First-principles data

[DFT-HSE06] 4H-SiC, Mg(Si)–Mg(Si), 4H polytype, charge -1, spin 3/2, on the hexagonal site of Si and the quasi-cubic site of Si, about C1 symmetry, nucleus: Mg with 4 C at 2.05 to 2.17 Å, part of the defect, 2.07 Å from the atom with the most spin (remark: the sign means little, as η is near 1): quadrupole coupling eQVzz/h of ²⁵Mg = 13.3 MHz, field-gradient asymmetry η = 0.95
[DFT-HSE06] rock-salt MgO, point defect S(O), charge +1, spin 1/2, about D2h symmetry, nucleus: Mg with 5 O at 1.94 to 2.14 Å and 1 S at 2.32 Å, 2.32 Å from the atom with the most spin, mean of 4 alike: quadrupole coupling eQVzz/h of ²⁵Mg = -5.33 MHz, field-gradient asymmetry η = 0.16, net spin on the atom (in its Voronoi cell) = 0.011 electrons, net s spin on the atom (in its PAW sphere) = -0.001 electrons, net p spin on the atom (in its PAW sphere) = 0.001 electrons, net d spin on the atom (in its PAW sphere) = 0.002 electrons
[r2SCAN on HSE06 geometries] hexagonal GaN, Mg(Ga)–Fe(Ga), charge -1, spin 5/2, about Cs symmetry, nucleus: Mg with 4 N at 2.03 to 2.05 Å, part of the defect, 3.16 Å from the atom with the most spin (remark: the sign means little, as η is near 1): quadrupole coupling eQVzz/h of ²⁵Mg = -1.43 MHz
[r2SCAN on HSE06 geometries] zinc-blende BN, Mg(B)–C(B), charge +1, spin 1/2, about Cs symmetry, nucleus: Mg with 4 N at 1.83 to 1.85 Å, part of the defect, 1.85 Å from the atom with the most spin: quadrupole coupling eQVzz/h of ²⁵Mg = 8.74 MHz, net spin on the atom (in its Voronoi cell) = 0.022 electrons
[PBEsol on HSE06 geometries] monoclinic HfO2, Sc(Hf)–Mg(Hf), charge 0, spin 1/2, about C1 symmetry, nucleus: Mg with 7 O at 2.00 to 2.44 Å, part of the defect, 2.44 Å from the atom with the most spin (remark: the sign means little, as η is near 1): quadrupole coupling eQVzz/h of ²⁵Mg = 3.28 MHz
[r2SCAN on HSE06 geometries] wurtzite AlN [P6_3mc], Mg(Al)–Hf(Al), charge -1, spin 1/2, about Cs symmetry, nucleus: Mg with 4 N at 2.01 to 2.07 Å, part of the defect, 3.11 Å from the atom with the most spin: quadrupole coupling eQVzz/h of ²⁵Mg = 5.77 MHz, net spin on the atom (in its Voronoi cell) = 0.000 electrons
[PBEsol on HSE06 geometries] anatase TiO2 [I4_1/amd], N(O)–Mg(Ti), charge 0, spin 1/2, about Cs symmetry, nucleus: Mg with 5 O at 1.95 to 2.09 Å, part of the defect, 2.71 Å from the atom with the most spin: quadrupole coupling eQVzz/h of ²⁵Mg = 9.79 MHz, net spin on the atom (in its Voronoi cell) = 0.000 electrons
[r2SCAN on HSE06 geometries] HfZrO4 [Pc], W(Hf)–Mg(Hf), polar orthorhombic phase, Hf and Zr in alternate (001) planes, charge -2, spin 1, about C1 symmetry, nucleus: Mg with 6 O at 2.07 to 2.30 Å, part of the defect, 3.57 Å from the atom with the most spin (remark: the sign means little, as η is near 1): quadrupole coupling eQVzz/h of ²⁵Mg = -4.86 MHz
[r2SCAN on HSE06 geometries] beta-Si3N4, Mg(Si)–Hf(Si), charge -1, spin 1/2, about Cs symmetry, nucleus: Mg with 4 N at 1.90 to 2.01 Å, part of the defect, 2.01 Å from the atom with the most spin (remark: the sign means little, as η is near 1): quadrupole coupling eQVzz/h of ²⁵Mg = 13.4 MHz
[DFT-HSE06] beta-Ga2O3 [C2/m], S(O)–Mg(Ga), charge 0, spin 1/2, on the O site with 3 Ga at a mean 1.91 Å and the Ga site with 6 O at a mean 2.00 Å, about C1 symmetry, nucleus: Mg with 5 O at 1.97 to 2.14 Å and 1 S at 2.55 Å, part of the defect, 2.55 Å from the atom with the most spin (remark: this charge is never the stable one): quadrupole coupling eQVzz/h of ²⁵Mg = 7.19 MHz, field-gradient asymmetry η = 0.70, net spin on the atom (in its Voronoi cell) = 0.036 electrons, net s spin on the atom (in its PAW sphere) = 0.001 electrons, net p spin on the atom (in its PAW sphere) = 0.003 electrons, net d spin on the atom (in its PAW sphere) = 0.002 electrons